First-principles data

At the GGA-PBEsol level, NbInO₄ (Cmmm) (biaxially strained by +1% in the (001) plane) shows a longest Nb–X distance (X = first-shell neighbor) of 2.012 Å and a strain perpendicular to the (001) plane of -0.585 %.

According to GGA-PBE, NbTaO₅ (Pmm2) (biaxially strained by -2% in the (100) plane) has a longest Nb–X distance (X = first-shell neighbor) of 2.186 Å and a strain perpendicular to the (100) plane of 1.507 %.

According to GGA-PBE, Hf5NbN6 (C2/m) (+0.75% biaxial strain in the (001) plane) has a longest Nb–X distance (X = first-shell neighbor) of 2.332 Å and a strain perpendicular to the (001) plane of -0.588 %.

At the rev-vdW-DF2 level, Mo₂WNbS₈ (Pmm2) shows a longest Nb–X distance (X = first-shell neighbor) of 2.456 Å.

According to r²SCAN, WNbGeSi₃ (Cm) (P = 2 GPa) has a longest Nb–X distance (X = first-shell neighbor) of 2.712 Å and a ΔV/V0 of -1.001 %.

At the LDA level, Nb₂TaSrO₆ (Amm2) ([001] axis strained uniaxially by -0.8%) shows a longest Nb–X distance (X = first-shell neighbor) of 2.168 Å and a mean ε_trans of 0.173 %.

At the r²SCAN level, W₃Nb₃C₅ (Cm) (biaxially strained by -1.6% in the (001) plane) shows a longest Nb–X distance (X = first-shell neighbor) of 2.256 Å and a strain perpendicular to the (001) plane of 1.264 %.

At the r²SCAN level, NbW₂TiC₄ (Pmm2) (P = 15 GPa) shows a longest Nb–X distance (X = first-shell neighbor) of 2.236 Å and a ΔV/V0 of -4.427 %.

According to GGA-PBEsol, Ru₃CoNb₂Ti₂ (Fmmm) (biaxially strained by -1.5% in the (100) plane) (remark: doubtful) has a longest Nb–X distance (X = first-shell neighbor) of 2.661 Å and a strain perpendicular to the (100) plane of 2.277 %.

According to GGA-PBE, MoNb₅N₆ (Amm2) ([010] axis strained uniaxially by -2%) has a longest Nb–X distance (X = first-shell neighbor) of 2.245 Å and a mean ε_trans of 0.493 %.

At the GGA-PBE level, Nb₅TiC₃N₃ (Cm) (biaxially strained by -2.4% in the (010) plane) shows a longest Nb–X distance (X = first-shell neighbor) of 2.264 Å and a strain perpendicular to the (010) plane of 1.684 %.

According to GGA-PBE, VNb₃CN₃ (Pmm2) has a longest Nb–X distance (X = first-shell neighbor) of 2.267 Å.

According to GGA-PBEsol, V₂Nb₃TaC₆ (C2/m) ([010] axis strained uniaxially by -0.8%) has a longest Nb–X distance (X = first-shell neighbor) of 2.263 Å and a mean ε_trans of 0.197 %.

At the r²SCAN level, NbTaP₂ (Imm2) (biaxially strained by +1% in the (001) plane) shows a longest Nb–X distance (X = first-shell neighbor) of 2.556 Å and a strain perpendicular to the (001) plane of -0.831 %.

According to GGA-PBEsol, WNb₃O₈ (Immm) (P = 5 GPa) has a longest Nb–X distance (X = first-shell neighbor) of 2.064 Å and a ΔV/V0 of -1.798 %.

According to GGA-PBEsol, AsNbO₄ (Pna2₁) ([001] axis strained uniaxially by +0.8%) has a longest Nb–X distance (X = first-shell neighbor) of 2.220 Å and a mean ε_trans of -0.108 %.

At the GGA-PBEsol level, W₄Nb (Fmmm) ([010] axis strained uniaxially by -3%) shows a longest Nb–X distance (X = first-shell neighbor) of 2.829 Å and a mean ε_trans of 0.992 %.

According to r²SCAN, TiNbSiGe (Pmm2) (+1% biaxial strain in the (001) plane) has a longest Nb–X distance (X = first-shell neighbor) of 3.148 Å and a strain perpendicular to the (001) plane of -0.864 %.

At the GGA-PBE level, Ta₃NbP₄ (Pm) ([100] axis strained uniaxially by +2.4%) shows a longest Nb–X distance (X = first-shell neighbor) of 2.688 Å and a mean ε_trans of -0.796 %.

At the GGA-PBE level, NbVS₄ (Cmmm) (biaxially strained by +2% in the (001) plane) shows a longest Nb–X distance (X = first-shell neighbor) of 2.560 Å and a strain perpendicular to the (001) plane of -1.219 %.

According to r²SCAN, Mo₂W₂Nb₃ (Fmm2) has a longest Nb–X distance (X = first-shell neighbor) of 3.330 Å.

According to GGA-PBEsol, monoclinic Nb₆C₅ (C2/m) (biaxially strained by +1.5% in the (010) plane) has a longest Nb–X distance (X = first-shell neighbor) of 2.290 Å and a strain perpendicular to the (010) plane of -0.895 %.

According to GGA-PBEsol, Nb₂O₅ (Pmm2) (biaxially strained by -0.5% in the (010) plane) has a longest Nb–X distance (X = first-shell neighbor) of 2.289 Å and a strain perpendicular to the (010) plane of 0.326 %.

According to GGA-PBEsol, Al₂Ru₃Nb (Cmmm) ([001] axis strained uniaxially by +2.4%) has a longest Nb–X distance (X = first-shell neighbor) of 2.651 Å and a mean ε_trans of -0.676 %.

According to GGA-PBEsol, NbTaN₂ (Imm2) (biaxially strained by +0.8% in the (001) plane) has a longest Nb–X distance (X = first-shell neighbor) of 2.232 Å and a strain perpendicular to the (001) plane of -0.466 %.

At the GGA-PBE level, Nb3B4 (Immm) (-1% biaxial strain in the (001) plane) shows a longest Nb–X distance (X = first-shell neighbor) of 2.600 Å and a strain perpendicular to the (001) plane of 0.560 %.

According to GGA-PBE, Nb2V2CN3 (Cm) (-1% uniaxial strain along [001]) has a longest Nb–X distance (X = first-shell neighbor) of 2.256 Å and a mean ε_trans of 0.290 %.

At the GGA-PBEsol level, Ti2NbMoS8 (C2/m) (+0.5% biaxial strain in the (100) plane) shows a longest Nb–X distance (X = first-shell neighbor) of 2.446 Å and a strain perpendicular to the (100) plane of -0.426 %.

At the GGA-PBE level, Nb₅Ta₃N₈ (Imm2) shows a longest Nb–X distance (X = first-shell neighbor) of 2.233 Å.

According to GGA-PBE, Cu₂NbTi (Pmm2) (P = 8 GPa) has a longest Nb–X distance (X = first-shell neighbor) of 2.777 Å and a ΔV/V0 of -5.309 %.

At the LDA level, NbMo (Cmmm) (-3% biaxial strain in the (001) plane) shows a longest Nb–X distance (X = first-shell neighbor) of 2.773 Å and a strain perpendicular to the (001) plane of 3.308 %.

At the r²SCAN level, TaNbCN (Pmm2) (+2% uniaxial strain along [010]) shows a longest Nb–X distance (X = first-shell neighbor) of 2.269 Å and a mean ε_trans of -0.425 %.